DFT results

Calculations on the neutral Si(Sn) defect (site 2 of 3) in ordered Si₀.₅Sn₀.₅ (Imm2) (30-atom cell) with r2SCAN yield a mean outward NN displacement Δr around the defect of -0.186 Å and a maximum host-atom displacement of 0.200 Å.
With r2SCAN, we obtain for the neutral Rh(Pb) defect (6-fold site) in shandite-type Pb₂Rh₃Se₂ (28-atom cell) a mean outward NN displacement Δr around the defect of 0.204 Å and a maximum host-atom displacement of 0.348 Å.
With PBE, we obtain for the neutral Vac(Al) defect (site 5 of 5) in Al₅GaIn₂N₈ (P3m1) (48-atom cell) a mean outward NN displacement Δr around the defect of 0.332 Å and a maximum host-atom displacement of 0.358 Å.
Calculations on the neutral Vac(Te) defect (site 1 of 2) in KLi₂NaTe₂ (Pmma) (24-atom cell) with PBEsol yield a mean outward NN displacement Δr around the defect of 0.009 Å and a maximum host-atom displacement of 0.114 Å.
Calculations on the neutral Vac(Se) defect in S₂Se₂TaW (P-6m2) (24-atom cell) with PBE+D3(BJ) yield a mean outward NN displacement Δr around the defect of -0.098 Å and a maximum host-atom displacement of 0.130 Å.
Calculations on the neutral In(Al) defect in ordered In₀.₅Al₀.₅Sb (P-4m2) (32-atom cell) with LDA yield a mean outward NN displacement Δr around the defect of 0.115 Å and a maximum host-atom displacement of 0.115 Å.
With r²SCAN+D3(BJ), we obtain for the neutral S(Se) defect (site 3 of 4) in MoS₂Se₂W (P3m1) (36-atom cell) a mean outward NN displacement Δr around the defect of -0.033 Å and a maximum host-atom displacement of 0.034 Å.
Calculations on the neutral Cu(In) defect in chalcopyrite CuInSe₂ (I-42d) (32-atom cell) with PBE yield a mean outward NN displacement Δr around the defect of -0.189 Å and a maximum host-atom displacement of 0.195 Å.
With PBE+D3(BJ), we obtain for the neutral Vac(S) defect (site 2 of 6) in NbPdS₆Ta (Cm) (27-atom cell) a mean outward NN displacement Δr around the defect of 0.098 Å and a maximum host-atom displacement of 0.197 Å.
Calculations on the neutral Zn(Cu) defect in CuS₂Zn (P3m1) (under +2% of biaxial strain in the (0001) plane, 36-atom cell) with PBEsol yield a mean outward NN displacement Δr around the defect of 0.067 Å and a maximum host-atom displacement of 0.075 Å.
Calculations on a neutral N vacancy (site 1 of 3) in Ta2Mo2CN3 (P3m1) (32-atom cell) with PBEsol yield a mean outward NN displacement Δr around the defect of 0.017 Å and a maximum host-atom displacement of 0.081 Å.
Calculations on the neutral Vac(Ge) defect in GeRu (Pm-3m) (32-atom cell) with PBE yield a mean outward NN displacement Δr around the defect of 0.061 Å and a maximum host-atom displacement of 0.121 Å.
Calculations on the neutral Vac(Ni) defect (next to 2 Co and 10 Ni) in CoNi₃ (Cmmm) (32-atom cell) with r2SCAN yield a mean outward NN displacement Δr around the defect of -0.036 Å and a maximum host-atom displacement of 0.077 Å.
Calculations on the neutral Vac(Cd) defect (site 3 of 3) in ordered Cd₀.₅Zn₀.₅O (P3m1) (36-atom cell) with PBEsol yield a mean outward NN displacement Δr around the defect of 0.087 Å and a maximum host-atom displacement of 0.183 Å.
With PBE, we obtain for a neutral Al-on-Sb antisite in InAlAsSb (R3m) (28-atom cell) a mean outward NN displacement Δr around the defect of -0.095 Å and a maximum host-atom displacement of 0.180 Å.
With PBEsol, we obtain for the neutral Vac(N) defect (next to 6 Zr) in CN₂ScZr₂ (P3m1) (24-atom cell) a mean outward NN displacement Δr around the defect of 0.048 Å and a maximum host-atom displacement of 0.051 Å.